DFT results

1. amorphous In-Ga-Zn-O (In:Ga:Zn = 2:1:3), O atom (bonded to 2 Ga and 1 Zn at 1.84 to 2.15 Å), quenched structure 3, no defects: HSE06 on r2SCAN geometries (remark: such values missed their lab check; a learned potential made the glass) oxygen-17 quadrupolar coupling C_Q -4.46 MHz
2. amorphous indium-gallium oxide (1:5 In:Ga), O atom (bonded to 3 Ga; 3.74 Å from the defect) at interstitial H (charge -1; as a hydroxyl; nearest metals Ga at 2.6 Å, Ga at 2.6 Å, Ga at 2.8 Å, Ga at 2.8 Å and In at 3.0 Å): HSE06 on r2SCAN geometries (remark: such values missed their lab check; a learned potential made the glass; the structure isn't a minimum in HSE06; metals trap two of the electrons, and in HSE06 such forms are almost never as stable as charge +1; includes a lasting rearrangement of the glass) oxygen-17 quadrupolar coupling C_Q 6.56 MHz
3. amorphous In-Ga oxide (In:Ga = 2:1), O atom (bonded to 3 In and 1 Ga at 1.96 to 2.29 Å), defect-free, quenched sample 3: HSE06 on r2SCAN geometries (remark: such values missed their lab check; a learned potential made the glass) oxygen-17 quadrupolar coupling C_Q -2.60 MHz
4. amorphous indium-zinc oxide (1:5 In:Zn), O atom (bonded to 1 In and 3 Zn; to 2 In and 2 Zn without the defect; 2.79 Å from the defect) at an O vacancy with one H 4.0 Å away (charge -1; as H on metal; the missing O was bonded to 4 Zn; the metals nearest to the vacant site are In at 1.9 Å, Zn at 2.0 Å, Zn at 2.0 Å, Zn at 2.0 Å and In at 3.2 Å): LAK on r2SCAN geometries (remark: such values missed their lab check; a learned potential made the glass; it may ionize in a larger cell; metals trap two of the electrons, and in HSE06 such forms are almost never as stable as charge +1) oxygen-17 quadrupolar coupling C_Q -2.67 MHz